First-principles data

[DFT-HSE06] AuSbO₂ (space group No. 166), under biaxial strain of -2% in the (0001) plane: V/N = 16.8 Å³ per atom
[DFT-PBEsol] LiFeSe₂ (space group No. 166): formation energy = -0.55 eV per atom